HfTa3O8 (C2/m) by PET-OMat-S (machine-learned potential) → minimum optical phonon frequency ω_min at the Γ point (imaginary modes negative) -169.1 cm⁻¹
NbC2 (P6/mmm) by DFT (PBEsol) → minimum optical phonon frequency ω_min at the Γ point (imaginary modes negative) -619.8 cm⁻¹
PbSnO2 (P4mm) by SevenNet-l3i5+D3(BJ) (machine-learned potential) → minimum optical phonon frequency ω_min at the Γ point (imaginary modes negative) 95.31 cm⁻¹
sulvanite copper niobium sulfide, uniaxial [001] strain of +2% by DFT-LDA → minimum optical phonon frequency ω_min at the Γ point (imaginary modes negative) 89.80 cm⁻¹
BAs (boron arsenide) (P63/mmc), uniaxial [11-20] strain of +1.5% by GFN1-xTB (tight binding) → minimum optical phonon frequency ω_min at the Γ point (imaginary modes negative) -196.8 cm⁻¹
Bi2S3 (bismuth(III) sulfide), atomically thin sheet by PET-OMAD-S+D3(BJ) (machine-learned potential) → minimum optical phonon frequency ω_min at the Γ point (imaginary modes negative) 42.54 cm⁻¹
Be (beryllium) (P63/mmc), -0.8% equibiaxial strain in (0001) by DFT (PBE) (remark: doubtful) → minimum optical phonon frequency ω_min at the Γ point (imaginary modes negative) 494.4 cm⁻¹
scrutinyite-type stannic oxide, uniaxial [100] strain of -1.5% by r2SCAN meta-GGA → minimum optical phonon frequency ω_min at the Γ point (imaginary modes negative) 145.5 cm⁻¹, mean high-frequency relative permittivity 4.198, static refractive index n(0) averaged over directions 2.049; vs expt.: unstrained SnO2 (P42/mnm): refractive index = 2.1; unstrained SnO2 (rutile, P42/mnm): electronic permittivity = 4
PbTe (P63/mmc), -3% biaxial strain in the (0001) plane by GFN1-xTB (tight binding) → minimum optical phonon frequency ω_min at the Γ point (imaginary modes negative) 47.74 cm⁻¹
HfBiCl, atomically thin sheet, biaxially strained in plane by +3% by PET-OMat-S (machine-learned potential) → minimum optical phonon frequency ω_min at the Γ point (imaginary modes negative) 13.52 cm⁻¹
ZrNbN2 (P-6m2), +0.5% equibiaxial strain in (0001) by MACE-MPA-0 (machine-learned potential) → minimum optical phonon frequency ω_min at the Γ point (imaginary modes negative) 167.0 cm⁻¹
EuGe2-type calcium disilicide by MACE-MPA-0 (machine-learned potential) → minimum optical phonon frequency ω_min at the Γ point (imaginary modes negative) 175.1 cm⁻¹
ordered Hf0.5Zr0.5O2 (Cmmm), shear strain of +6.75% between the [100] and [010] directions by SevenNet-l3i5+D3(BJ) (machine-learned potential) → minimum optical phonon frequency ω_min at the Γ point (imaginary modes negative) 109.4 cm⁻¹
ZrTa7C8 (I4/mmm) by MACE-MPA-0 (machine-learned potential) → minimum optical phonon frequency ω_min at the Γ point (imaginary modes negative) 105.6 cm⁻¹
ordered Mg0.5Zn0.5Se (Pmc21) by MACE-MPA-0 (machine-learned potential) → minimum optical phonon frequency ω_min at the Γ point (imaginary modes negative) 46.48 cm⁻¹
ordered Ge0.25Si0.75 (Pmn21), +3% equibiaxial strain in (010) by SevenNet-l3i5 (machine-learned potential) → minimum optical phonon frequency ω_min at the Γ point (imaginary modes negative) 110.0 cm⁻¹
ordered GaP0.5As0.5 (P3m1) by GFN1-xTB (tight binding) → minimum optical phonon frequency ω_min at the Γ point (imaginary modes negative) 59.10 cm⁻¹
α-magnesium dichloride by PBE+D3(BJ) → minimum optical phonon frequency ω_min at the Γ point (imaginary modes negative) 156.9 cm⁻¹, mean high-frequency relative permittivity 2.871, static refractive index n(0) averaged over directions 1.694, birefringence Δn (n_e − n_o) -0.075; vs expt.: refractive index = 1.59 (298 K)
SnBi (I-4m2), +3.6% biaxial strain in the (100) plane, other dimensions held by r2SCAN meta-GGA → minimum optical phonon frequency ω_min at the Γ point (imaginary modes negative) 40.91 cm⁻¹
KLaTa2O6 (P4/mmm) by SevenNet-l3i5 (machine-learned potential) → minimum optical phonon frequency ω_min at the Γ point (imaginary modes negative) 24.39 cm⁻¹
CuAu-ordered GaSb0.5As0.5 by revTPSS → minimum optical phonon frequency ω_min at the Γ point (imaginary modes negative) 58.69 cm⁻¹
AlSb (aluminum antimonide) (Cmcm), uniaxial [010] strain of +1.5% by PET-OMat-S (machine-learned potential) → minimum optical phonon frequency ω_min at the Γ point (imaginary modes negative) 45.57 cm⁻¹
Nb2CN (P-3m1), -1% biaxial strain in the (0001) plane by PET-OMat-S (machine-learned potential) → minimum optical phonon frequency ω_min at the Γ point (imaginary modes negative) 170.4 cm⁻¹
ordered Mg0.5Cd0.5S (R3m) by WC → minimum optical phonon frequency ω_min at the Γ point (imaginary modes negative) 62.63 cm⁻¹
CdCl2-type NiCl2 (R-3m), +1% biaxial strain in the (0001) plane by rev-vdW-DF2 → minimum optical phonon frequency ω_min at the Γ point (imaginary modes negative) 166.4 cm⁻¹
ScHf2TaO8 (I-4), +3% (001) biaxial strain, out-of-plane dimension fixed by DFT (PBEsol) → minimum optical phonon frequency ω_min at the Γ point (imaginary modes negative) 55.42 cm⁻¹, mean high-frequency relative permittivity 5.319, static refractive index n(0) averaged over directions 2.306, birefringence Δn (n_e − n_o) -0.137
GeSe (germanium monoselenide), atomically thin sheet by DFT-LDA → minimum optical phonon frequency ω_min at the Γ point (imaginary modes negative) 76.40 cm⁻¹
CrMnTe2 (Pmma), starting from the Pmma phase by DFT (PBEsol) → minimum optical phonon frequency ω_min at the Γ point (imaginary modes negative) 66.78 cm⁻¹
Sr2CP2Cl2 (C2/m), -1% equibiaxial strain in (001) by DFT (PBE) → minimum optical phonon frequency ω_min at the Γ point (imaginary modes negative) 48.26 cm⁻¹
half-Heusler TiCoAs by DFT (PBE) → minimum optical phonon frequency ω_min at the Γ point (imaginary modes negative) 246.6 cm⁻¹
HfNbC2 (P4/mmm), +4.5% equibiaxial strain in (001) by DFT (PBEsol) → minimum optical phonon frequency ω_min at the Γ point (imaginary modes negative) 162.6 cm⁻¹
LiInCl4 (R-3m), at 6 gigapascals by DFT (PBE) → minimum optical phonon frequency ω_min at the Γ point (imaginary modes negative) -62.12 cm⁻¹